- GaP, Ti replacing Ga (Ti(Ga)), charge 0, spin 1/2, about D2 symmetry, nucleus: Ti with 4 P at 2.42 to 2.43 Å, part of the defect and with the most spin: r²SCAN on HSE06 geometries (remark: not checked against measurements) quadrupole coupling eQVzz/h of ⁴⁷Ti 31.5 MHz
- rutile (TiO2), Pd replacing Ti (Pd(Ti)), charge +2, spin 1, about Cs symmetry, nucleus: Ti with 6 O at 1.81 to 2.14 Å, 2.14 Å from the atom with the most spin: r²SCAN on HSE06 geometries (remark: not checked against measurements; a lower, rearranged state exists) quadrupole coupling eQVzz/h of ⁴⁷Ti 18.6 MHz
- β-Ga2O3 (C2/m), Li on Ga's site next to Ti on Ga's site, charge +1, spin 1, on the Ga site with 4 O at a mean 1.84 Å and the Ga site with 6 O at a mean 2.00 Å, about C1 symmetry, nucleus: Ti with 6 O at 1.75 to 2.21 Å, part of the defect, 4.55 Å from the atom with the most spin: DD-PBE0 on HSE06 geometries (remark: not checked against measurements; the sign means little, as η is near 1) quadrupole coupling eQVzz/h of ⁴⁷Ti 29.3 MHz
- 4H-SiC, Ti-O pair (Ti(Si)–O(i)), 4H polytype, charge -1, spin 1/2, on the quasi-cubic site of Si, about Cs symmetry, nucleus: Ti with 1 O at 1.95 Å and 4 C at 2.03 to 2.08 Å, part of the defect and with the most spin: PBEsol on HSE06 geometries (remark: not checked against measurements; this charge is never the stable one; sensitive to the k-mesh) quadrupole coupling eQVzz/h of ⁴⁷Ti 32.1 MHz
- monoclinic HfO2, Ti-F pair (Ti(Hf)–F(i)), charge -2, spin 1/2, about C1 symmetry, nucleus: Ti with 7 O at 1.97 to 2.39 Å, part of the defect and with the most spin: hybrid DFT (HSE06) (remark: not checked against measurements) quadrupole coupling eQVzz/h of ⁴⁷Ti 41.4 MHz, field-gradient asymmetry η 0.02
- wurtzite AlN (P63mc), Ti on Al's site next to Y on Al's site, charge -1, spin 1, about Cs symmetry, nucleus: Ti with 5 N at 2.04 to 2.69 Å, part of the defect and with the most spin: r²SCAN on HSE06 geometries (remark: not checked against measurements) quadrupole coupling eQVzz/h of ⁴⁷Ti 8.35 MHz
- tetragonal SrTiO3 (I4/mcm), Tc replacing Ti (Tc(Ti)), charge +2, spin 1/2, about C1 symmetry, nucleus: Ti with 6 O at 1.89 to 2.01 Å, 3.94 Å from the atom with the most spin: r²SCAN on HSE06 geometries (remark: not checked against measurements; some of the distortion may be the host's own) quadrupole coupling eQVzz/h of ⁴⁷Ti 11.5 MHz
- β-Si3N4, Al-Ti pair (Al(Si)–Ti(Si)), charge 0, spin 1/2, about C1 symmetry, nucleus: Ti with 4 N at 1.83 to 1.89 Å, part of the defect, 4.48 Å from the atom with the most spin: hybrid DFT (HSE06) (remark: not checked against measurements) quadrupole coupling eQVzz/h of ⁴⁷Ti -22.3 MHz, field-gradient asymmetry η 0.86
- MgO (Fm-3m), Li on Mg's site next to Ti on Mg's site, charge 0, spin 1/2, about Cs symmetry, nucleus: Ti with 6 O at 1.97 to 2.13 Å, part of the defect and with the most spin: PBEsol on HSE06 geometries (remark: not checked against measurements) quadrupole coupling eQVzz/h of ⁴⁷Ti 30.7 MHz
- HfZrO4 (Pc), Al on Zr's site next to Ti on Hf's site, polar orthorhombic phase, Hf and Zr in alternate (001) planes, charge 0, spin 1/2, about C1 symmetry, nucleus: Ti with 7 O at 1.89 to 2.60 Å, part of the defect, 3.21 Å from the atom with the most spin: DD-PBE0 on HSE06 geometries (remark: not checked against measurements; a lower, rearranged state exists) quadrupole coupling eQVzz/h of ⁴⁷Ti 41.9 MHz
- monoclinic ZrO2 (P2_1/c), Hf-Ti pair (Hf(Zr)–Ti(Zr)), charge -2, spin 1, about C1 symmetry, nucleus: Ti with 7 O at 2.15 to 2.34 Å, part of the defect and with the most spin: hybrid DFT (HSE06) (remark: not checked against measurements) quadrupole coupling eQVzz/h of ⁴⁷Ti -19.7 MHz, field-gradient asymmetry η 0.87